DFT results

Calculations on rhodium interstitial migration in tantalum disilicide [P6222] with DFT (r2SCAN) yield a local magnetic moment on Rh in the transition state of 0 Bohr magnetons, a saddle-point relaxation volume of 20.1 Å3, a shortest Rh-Si interatomic distance at the saddle point of 2.17 angstrom and a shortest Rh-Ta interatomic distance at the saddle point of 2.60 angstrom.